According to r2SCAN, CeOs4B4 (001) in P4_2/n, no. 86 (Os2B2-terminated, with Ce beneath) has a specific surface energy of 3.14 J m-2.
According to r2SCAN, SRO (100) in Pnma, no. 62 (terminated by 2 O, with Sr beneath) has a specific surface energy of 1.34 J m-2.